{"compound": "pristine Ru(0001)", "system": "HfCl4 adsorbed on a full inhibitor layer of CF3COOH (bound by CF3COOH → C2O2F3* + ½ H2; 6.3 per nm²), 1.57 nm² cell", "method": "r²SCAN+rVV10", "d_min(Cl_molecule–F_inhibitor) [angstrom]": 3.27, "h(Hf) of the precursor above the uppermost heavy atom of the unperturbed layer [angstrom]": 3.4, "sum of the Bader net atomic charges over the adsorbed molecule [e]": 0.03}